First-principles data

1. AgF₃ in R3̄c: GGA-PBE density ρ 4.05 g/cc, energy above the convex hull of competing phases -49 meV atom⁻¹, cohesive energy of the solid 2.53 eV atom⁻¹, DOS at the Fermi level 0.29 per eV per atom
2. Sn₃CdAu in R3̄m: r²SCAN density ρ 7.56 g/cc, energy above the convex hull of competing phases 50 meV atom⁻¹, cohesive energy of the solid 2.92 eV atom⁻¹, DOS at the Fermi level 0.28 per eV per atom
3. Mn₂Sr₂SbAs₃ in Pmn2₁: r2SCAN+rVV10 density ρ 5.43 g/cc, cohesive energy of the solid 3.77 eV atom⁻¹, DOS at the Fermi level 0.021 per eV per atom
4. Li₃SbS₄ in P4̄2m: r²SCAN density ρ 2.69 g/cc, energy above the convex hull of competing phases 185 meV atom⁻¹, cohesive energy of the solid 3.20 eV atom⁻¹
5. NaKSeF₆ in P312: r2SCAN+rVV10 density ρ 2.84 g/cc, energy above the convex hull of competing phases 79 meV atom⁻¹, cohesive energy of the solid 3.48 eV atom⁻¹
6. Pa₂KCsSe₆ in Fm3̄m: r2SCAN+rVV10 density ρ 5.60 g/cc, cohesive energy of the solid 4.75 eV atom⁻¹
7. AlNaSi in F4̄3m: r²SCAN density ρ 2.12 g/cc, energy above the convex hull of competing phases 175 meV atom⁻¹, cohesive energy of the solid 3.08 eV atom⁻¹
8. ZrLi₈O₆ in R3̄: r²SCAN density ρ 3.04 g/cc, energy above the convex hull of competing phases -2 meV atom⁻¹, cohesive energy of the solid 4.74 eV atom⁻¹; vs measured: density = 2.99 g/cm³